[DFT (r2SCAN)] orthorhombic Ti2Cr (space group Cmcm, No. 63), -1.5% biaxial strain in the (001) plane, other dimensions held: average nearest-neighbor distance ⟨d_NN⟩ = 2.423 Å, shortest Cr–X distance (X in the first shell) = 2.416 Å, longest center-to-vertex distance in the Cr coordination polyhedron = 2.438 Å